* ordered Mg0.5Zn0.5Se (No. 115), W_Zn defect, chemically ordered alloy: HSE06 hybrid DFT ZPL position for electron capture by a center of charge +2 1.62 eV, lattice relaxation energy for electron capture by the +2 charge state 0.43 eV, ⟨ħω⟩ (e⁻ capture, initial q = +2) 27 meV, lower bound on the Huang–Rhys factor S for electron capture in charge state +2 15.7, classical nonradiative multiphonon (NMP) barrier for electron capture in charge state +2 0.82 eV, vertical emission energy for radiative electron capture by the +2 state 1.19 eV
* zircon-type ZrSiO4, Ag_i defect: DD-RSH-CAM (remark: a lower state may be missing; the carriers may be the host's own; this method missed its lab check on levels) ZPL position for electron capture by a center of charge +2 5.86 eV, lattice relaxation energy for electron capture by the +2 charge state 1.21 eV, ⟨ħω⟩ (e⁻ capture, initial q = +2) 77 meV, classical nonradiative multiphonon (NMP) barrier for electron capture in charge state +2 4.49 eV, vertical emission energy for radiative electron capture by the +2 state 4.65 eV, full width at half maximum of the emission band at 300 K for electron capture at charge +2 0.75 eV